compound & space group & system & method & remark & cleaving energy [J m-2] \\
\hline
In3 S1 Se1 Te1 & Cm & two-dimensional crystal, 1 layer & PET-MAD-S 1.6+D3(BJ) (machine-learned potential) & - & 0.28 \\
TaSe2 & P63/mmc & sheet, 3 layers & r²SCAN+D3(BJ)-ATM+SOC & doubtful: it includes the strain energy of another functional's geometry & 0.31 \\
2H-MoTe2 & P63/mmc & sheet, 3 layers & LDA & - & 0.24 \\
WReS3Te & P21/m & sheet, 3 layers & rVV10 & - & 0.48 \\
Bi1 Sb1 Te3 & P2/m & two-dimensional crystal, 1 layer & PBE+D4 & - & 0.43 \\
Se4 Sn1 Ti1 & P2/m & two-dimensional crystal, 2 layers & PBE+D3(BJ) & - & 0.43 \\
orthorhombic TlI & - & two-dimensional crystal, 2 layers & rev-vdW-DF2 & - & 0.33 \\
orthorhombic GeS & - & two-dimensional crystal, 2 layers & rev-vdW-DF2 & - & 0.52 \\
Mo1 S1 Te3 W1 & Cm & two-dimensional crystal, 3 layers & PBE+D3(BJ) & - & 0.61 \\
3R-MoS$_{2}$ & R3m & two-dimensional crystal, 1 layer & PBE+D3(BJ) & - & 0.53 \\
MgSn3O4 & Cm & sheet, 2 layers & SevenNet-l3i5+D3(BJ) (machine-learned potential) & - & 0.55 \\
Ga3 In1 Se4 & P2$_{1}$/m & two-dimensional crystal, 1 layer & r²SCAN+D3(BJ) & - & 0.26 \\